Computed values

1. GaBAs2 (P3m1), -1.2% biaxial strain in the (0001) plane: PET-OMAD-S+D3(BJ) (machine-learned potential) E_strained − E_unstrained 3.239 meV per atom, ⟨σ_∥⟩ (tension positive) -2.528 GPa
2. Ga2Te3 (I4_1md), -1.5% isotropic strain within the (001) plane: rev-vdW-DF2 E_strained − E_unstrained 3.273 meV per atom, ⟨σ_∥⟩ (tension positive) -0.946 GPa
3. Mo3S3Se2Te (Cm), +1.5% isotropic strain within the (001) plane: r2SCAN+D3(BJ) E_strained − E_unstrained 6.376 meV per atom, ⟨σ_∥⟩ (tension positive) 3.320 GPa
4. I3Sc (R-3), +1.5% isotropic strain within the (0001) plane: LDA E_strained − E_unstrained 1.932 meV per atom, ⟨σ_∥⟩ (tension positive) 0.602 GPa
5. Ba3O9SrTa2 (P-3m1), -1% isotropic strain within the (0001) plane: PET-OMat-S (machine-learned potential) E_strained − E_unstrained 1.726 meV per atom, ⟨σ_∥⟩ (tension positive) -1.746 GPa
6. ilmenite-type MnNiO3, -1% isotropic strain within the (0001) plane: PET-OMat-S (machine-learned potential) E_strained − E_unstrained 2.119 meV per atom, ⟨σ_∥⟩ (tension positive) -3.502 GPa
7. FeRhCoSi (F-43m), +2% uniaxial strain along [001], other dimensions held: MACE-MPA-0 (machine-learned potential) E_strained − E_unstrained 3.888 meV per atom, σ (uniaxial, tension positive) 4.947 GPa
8. YSc2AlN4 (Cmmm), +3.6% biaxial strain in the (010) plane: PET-OMat-S (machine-learned potential) E_strained − E_unstrained 24.01 meV per atom, ⟨σ_∥⟩ (tension positive) 8.376 GPa